Calculations on a C atom (in a molecule with no bond to the surface; bonded to N and 2 C) of intact adsorbed aniline on amorphous SiO2 with 4.1 Si-CH3 per nm² (coverage 0.69 per nm²) with HSE06 ΔSCF on r2SCAN+rVV10 geometries (remark: not checked against measurements; one small patch, and a learned potential made the glass) yield a binding-energy shift ΔE_b of the C 1s photoemission peak from that of C bound to N and 2 C in gaseous benzenamine of -1.25 eV.